First-principles data

We ran GGA-PBEsol on HfP4Ta3 (Pm-3m) and found that its volume per atom is 16.1 Å³/atom.
When CaZn2 (Imma) is calculated with HSE06 hybrid DFT (remark: doubtful: it includes the strain energy of another functional's geometry), the E_form is -0.25 eV/atom. Measurements on it find a formation enthalpy of -22.5 kcal/mol (298 K).
We ran MACE-MPA-0 (machine-learned potential) on rutile O2Sn (-2% [001] uniaxial strain) and found that its strain-induced change in total energy is 4.248 meV per atom and its uniaxial tensile stress (negative in compression) is -5.469 GPa.
When H2CdO2 (Cm) is calculated with r2SCAN meta-GGA, the static k value is 7.5.
We ran GGA-PBEsol on BaHfMgSe4 (P4/nbm) and found that its elastic modulus C13 is 12.24 GPa, its elastic modulus C33 is 68.90 GPa, its elastic modulus C44 is 8.25 GPa, its Hill-averaged Poisson ratio is 0.295, its longitudinal sound speed in the polycrystalline material is 2.879 km s⁻¹ and its vt (polycrystal) is 1.552 km s⁻¹.
When Sr2ScAuO6 (Fm-3m) (on the lattice of Ba2ScAuO6) is calculated with DFT-LDA, the calculated direct gap Eg,dir is 1.320 eV.
We ran WC on BaBiK (F-43m) and found that its min. optical phonon freq. at Γ (imag. as negative) is 80.89 1/cm.
We ran PET-MAD-S 1.6+D3(BJ) (machine-learned potential) on AuBiW2O8 (P-1) and found that its min. optical phonon freq. at Γ (imag. as negative) is -29.54 1/cm.
We ran GGA-PBEsol on Al5As4In2P3 (R3m) and found that its vt (polycrystal) is 3.114 km s⁻¹ and its elastic Debye temperature θD is 362.2 K.
When ecandrewsite (O3TiZn) is calculated with r2SCAN meta-GGA, the E_form is -2.66 eV/atom. As measured, it has a formation enthalpy of -309.1 kcal/mol, or -2.681 eV/atom (298 K).
When AlCo2Pt2 (C2/m) is calculated with GGA-PBEsol (remark: without LO-TO splitting), the highest phonon wavenumber at q = 0 (without LO–TO splitting) is 341 1/cm.
We ran r2SCAN meta-GGA on AgW3 (Pm-3m) and found that its volume per atom is 15.9 Å³/atom.
We ran mBEEF on AlIr2YZr (I-4m2) and found that its volume per atom is 19.5 Å³/atom.
We ran MACE-MPA-0 (machine-learned potential) on Cr2MoFe (Fm-3m) (remark: not the ground state) and found that its volume per atom is 13.0 Å³/atom.
When GeHfSe4 (I41/a) is calculated with GGA-PBEsol, the volume per atom is 22.3 Å³/atom.
When Mg6NiPd4Pt (I4/mmm) is calculated with BEEF-vdW, the elastic Debye temperature θD is 253.3 K.
When LaHCl2 (P63/mmc) is calculated with HSE06+D3(BJ), the volume per atom is 21.6 Å³/atom.
When ilmenite O3SnZn is calculated with GGA-PBEsol, the volume per atom is 11.4 Å³/atom.
When AgAsCl6Rb2 (Fm-3m) (fixed Rb2ScAgCl6 cell) is calculated with HSE06 hybrid DFT, the average nearest-neighbor distance is 2.757 angstrom and the mean distance d_avg of the 6 nearest atoms from the As site is 2.493 angstrom.
When CsRbK2CuAs2 (R3m) is calculated with GGA-PBEsol, the DOS near EF (about ±0.2 eV) is 0.664 states/eV per atom, the spin polarization near EF is -29.32 % and the highest spin moment of any atom is 0.145 μ_B.
When L12 CrPd3 (Pm-3m) (-0.5% [001] uniaxial strain) is calculated with PBEsol+DMFT, the largest persistent d-electron local moment in the paramagnet is 4.282 μ_B and the largest unscreened (instantaneous) d-shell local moment is 4.379 μ_B.
When O4SiSr2 (I4/mmm) is calculated with rigid-ion Morse (force field), the min. optical phonon freq. at Γ (imag. as negative) is 130.2 1/cm.
When H2La2STe (P-3m1) is calculated with M06-SX, the calculated bandgap is 2.61 eV.
We ran r2SCAN+D3(BJ) on 3R-NbS2 (strained +1.5% in shear between [11-20] and [1-100]) and found that its DOS near EF (about ±0.2 eV) is 0.918 states/eV per atom, its mean Fermi speed is 2.198 10⁵ m/s, its strain-induced change in total energy is 0.819 meV per atom and its shearing stress is 0.895 GPa.